Computed values

Ba3SrSb2O9 (P-1), Sr on Ba's site, site 2i at 0.01 1.0 0.25, in the growth that favours it most by r2SCAN with HSE06 band edges => defect formation energy ΔHD,q (q = 0, EF = EV) 0.04 eV, defect formation energy ΔHD,q (q = -1, EF = EV) 5.03 eV, defect formation energy ΔHD,q (q = -2, EF = EV) 8.92 eV
orthorhombic Si₂N₂O, Co hopping between interstitial positions, net charge 0, unpaired electrons: 1 by RPA+ on HSE06's orbitals (remark: this method missed its lab check) => migration energy barrier in the [0 0 1] direction 0.55 eV